- BaSr<sub>2</sub>NiSi<sub>2</sub>O<sub>8</sub> (P-3m1): r²SCAN largest spin moment on one atom 1.739 μB
- ordered Sn<sub>0.5</sub>Ge<sub>0.25</sub>Si<sub>0.25</sub> (P3m1), biaxially strained by +0.75% in the (11-20) plane: PET-OMAD-S (machine-learned potential) volume 27.8 Å³/atom
- ordered GaP<sub>0.8</sub>Sb<sub>0.2</sub> (R3m): HSE06 calculated smallest direct gap 0.637 eV
- YP<sub>5</sub> (yttrium pentaphosphide) (P2<sub>1</sub>/m): r²SCAN (remark: without LO-TO splitting) highest zone-center phonon 506 cm-1
- Li3ErBi2 (P-3m1): PBEsol+SOC density of states within about 0.2 eV of the Fermi level 1.373 states/eV per atom, largest spin moment on one atom 2.326 μB, largest orbital moment on one atom, in size 3.176 μB
- Sr<sub>4</sub>SeSBr<sub>4</sub> (C2/m): LDA formation energy -2.31 eV/atom
- ordered W<sub>0.75</sub>Mo<sub>0.25</sub>N (Pm): PET-MAD-S 1.6 (machine-learned potential) lowest optical phonon at the zone centre (negative if imaginary) 80.73 cm⁻¹
- BeZnGe<sub>2</sub>As<sub>4</sub> (I-4), applied [100]–[001] shear of +2.25%: DD-RSH-CAM calculated band gap 1.16 eV